Within r2SCAN+rVV10 on rev-vdW-DF2 geometries, an ordered monolayer of the aminosilane C8H21NSi (O-H* + R-SiMe2(NMe2) → O-SiMe2R* + HNMe2, R = butyl) on α-quartz SiO2(0001) with a surface concentration of geminal silanols of 9.7 × 10¹⁴ cm⁻² (remark: not checked against measurements; a small difference, which magnifies errors) is found to have an energy change per molecule added on taking the packing density from 1.95 to 2.44 per nm² (negative if energy is released) of -0.8 eV and an energy change per molecule added on taking the packing density from 2.44 to 3.25 per nm² (negative if energy is released) of 0.3 eV.
near-interfacial V_O in model 2 of an amorphous SiO2/InGaZnO4 bilayer, both layers amorphous (1.8 Å into the amorphous SiO2 from interface 1, total charge 0, reaction: Si-Si + HF → Si-F + H-Si) was studied in RPBE + transition-state theory with a kT/h prefactor (remark: one path at one site in one model; may include a change elsewhere in the stack; the reactants have a lower arrangement; not checked against measurements), where its log10 of the forward rate constant (s⁻¹) from the ZPE-corrected barrier at 125 °C equals 0.0 and its log10 of the forward rate constant (s⁻¹) from the ZPE-corrected barrier at 400 °C equals 5.5.